## BiSb6 [C2/m]
WC results
atomic volume: 30 Å³ per atom

## Al2ScLaO6 [I-42m], using the LaYAl2O6 cell parameters
GGA-PBEsol results
average nearest-neighbour interatomic distance: 1.993 Å
average Sc-site bond length (8 nearest neighbors): 2.407 Å